Calculated properties

With rev-vdW-DF2 on r2SCAN+rVV10 geometries, we obtain for the reaction Si-N + NH3 → Si-NH2 + H-N of one molecule with one Si-N bond in Si4O5N2 (amorphous) (one site selected as typical, initial bond length 1.71 Å, attacked Si linked to 1 O and 3 N, leaving-group N to 3 Si at 113° and 119° to the bond being broken) (remark: barely checked against measurements; a learned potential made the glass; probably about 0.2 eV too low, to judge by coupled cluster on molecules; the attacked bond doesn't fully break) a transition-state energy (relative to the free gas and the empty glass) of 1.98 eV. With one-shot HSE06 on r2SCAN+rVV10 orbitals and geometries, we obtain for a free-standing (100) film of 6 cation layers cut from body-centred tetragonal (P42/mnm) GaN (indices in the a, b, c = 5.5, 5.5, 3.2 Å setting, adsorbate-free) (remark: not checked against measurements) a surface energy (mean of both faces) of 1.20 J/m2, an energy relative to the bulk wurtzite (P63mc) phase of 321.9 meV per cation and an energy of the crystal that it was cut from relative to the bulk wurtzite (P63mc) phase of 104.0 meV per cation. With scalar-relativistic LDA, we obtain for the Be–Sb pair (neutral atoms, isolated) (unrestricted formalism, lowest electronic state obtained) (remark: unlike r2SCAN's) a net number of unpaired spins (2.2 Å apart) of 1. Calculations on tetragonal (P42/nmc) HfO2 with Al on 3.12% of the cation sites, Gd on 3.12% of the cation sites and compensating vacancies on 1.56% of the O sites (stress-free, one quasi-random Hf30AlGdO63 cell) with r2SCAN+rVV10 (remark: the tetragonal cell is distorted, and is tetragonal only on average) yield an effective coordination number of Al of 4.0, a mean bond length of Al of 1.773 Å, an effective coordination number of Hf of 6.6, a mean bond length of Hf of 2.130 Å, an effective coordination number of Gd of 7.5 and a mean bond length of Gd of 2.339 Å. Calculations on the reaction Mo((CH3)3CN)* → Mo* + (CH3)3CN* on Si-terminated hexagonal MoSi2(10-11) with RPBE//rev-vdW-DF2 (remark: this method puts whole depositions too far uphill) yield a reaction energy (each species adsorbed separately) of 0.65 eV. With r2SCAN + transition-state theory with r2SCAN vibrations, we obtain for TiSi2 (space group Fddd) (off-stoichiometric, +0.2 at.% Si, cell setting with c > b > a) (remark: this method missed its lab check on diffusion in compounds; leaves out a mechanism that could be faster; a lower path may exist) a Arrhenius activation energy at 300 °C of the net-transport (not tracer) diffusivity of Ti (along b) of 4.30 eV, a log10 of the net-transport (not tracer) diffusivity of Ti in cm²/s at 100 °C (along b) of -60.1, a log10 of the net-transport (not tracer) diffusivity of Ti in cm²/s at 300 °C (along b) of -39.8, a log10 of the net-transport (not tracer) diffusivity of Ti in cm²/s at 400 °C (along b) of -34.2, a prefactor of the net-transport (not tracer) diffusivity of Ti (along b) of 0.009 cm²/s and an activation volume of the net-transport (not tracer) diffusivity of Ti (along b) of 1.31 atomic volumes. With TASK, we obtain for Mg2Ni3P (space group R-3m) (remark: not checked against measurements) a Fermi surface area summed over both spins of 29.0 Å⁻², a mean Fermi velocity of 5.61 ×10⁵ m/s and a density of states at the Fermi level of 0.489 states/(eV atom). With transition-state theory on HSE06-D3(BJ)//r2SCAN+rVV10, we obtain for the reaction Si2H6 → SiH2(SiH3)* + H* (opening one of the surface's Si-Si bonds) on H-terminated Si(110) (one H per top-layer Si atom) (surface cell area 1.25 nm², p = 10 Pa) (remark: r2SCAN+rVV10 missed its lab check on sticking probabilities; the product can fall back, so it assumes a further step that takes 1 s; with estimated vibrations) a log10 of the net rate per site in s⁻¹, ignoring competing reactions (150 °C) of -24.7, a log10 of the net rate per site in s⁻¹, ignoring competing reactions (250 °C) of -19.8, a log10 of the net rate per site in s⁻¹, ignoring competing reactions (350 °C) of -17.1 and a log10 of the net rate per site in s⁻¹, ignoring competing reactions (450 °C) of -16.3. With ωB97M(2) with measured sublimation enthalpies, we obtain for the reaction MoOCl4(g) + 3 HCOOH(g) → Mo(s) + 3 CO2(g) + 4 HCl(g) + H2O(g) (remark: the same calculation in ωB97M-V missed its lab check) a reaction enthalpy at 298 K of -0.85 eV. With optB88-vdW//rev-vdW-DF2, we obtain for the reaction Ti(CH3CH(CH2)CH3)F3* + H* → TiF3* + CH3CH(CH3)CH3* on Al-terminated γ-TiAl(110) (remark: this method puts whole depositions too far uphill) a reaction energy (each species adsorbed separately) of 0.40 eV. With DFT (r2SCAN), we obtain for cobalt at the Σ7 (321)[-111] symmetric tilt grain boundary in fcc copper (one solute per 0.96 nm² of GB, occupying the most loosely packed Cu site) (remark: this method missed its lab check) a segregation energy from a substitutional site in bulk Cu (negative if bound) of -0.02 eV. With PBE0-D3(BJ), we obtain for the gas-phase reaction Ni(mmp)2 → Ni(mmp) + mmp (mmp: 1-methoxy-2-methyl-2-propoxo) a shortest Ni-O distance to the leaving ligand in the reactant of 1.812 Å, a longest Ni-O distance to the leaving ligand in the reactant of 2.097 Å, a total Wiberg-Mayer bond order to the leaving ligand of 0.68, a Bader charge on the leaving ligand in the reactant of -0.61 e and an electronic dissociation energy to unrelaxed fragments of 447 kJ/mol.